Simulation summary

| compound | space group | theory | relative energy of the α-NaFeO2-type phase [meV per atom] |
|---|---|---|---|
| chalcopyrite cadmium tin phosphide | I-42d | DFT (r2SCAN) | 213 |
| cadmium silicon phosphide chalcopyrite | - | DFT (r2SCAN) | 321 |
| chalcopyrite MgSnP2 | - | DFT (r2SCAN) | 190 |
| chalcopyrite TlCuS2 | - | DFT (r2SCAN) | 145 |